First-principles data

ZrO$_{2}$ (Pca2₁) doped with Sn at 3.12% of the cation sublattice, stress-free, one quasi-random Zr31SnO64 cell, uniform polarization reversal with the polar and spacer layers swapping roles by r2SCAN (remark: not checked against measurements) -> energy of the switched state referenced to the as-built state, dopants staying on the same sites -0.1 meV per formula unit, P$_{sp}$ (half the switching charge along c) 50.3 μC cm⁻²